Simulation summary

HSE06-D3(BJ)//r2SCAN+rVV10 gives the reaction O-H* + HfCl4 → O-HfCl3* + HCl at a full inhibitor layer of butanethiol (bound by BuSH + NH2* → C4H9S* + NH3; 3.8 per nm²) on aminated monoclinic HfO₂(001) surface with 3.8 NH₂ and 3.8 OH groups per nm² (all in bridging sites) (1.06 nm² periodic slab model) (remark: not checked against measurements; other bonds change too; the slab has a lower form) a ΔEr for non-interacting reactants going to non-interacting products of -0.25 eV.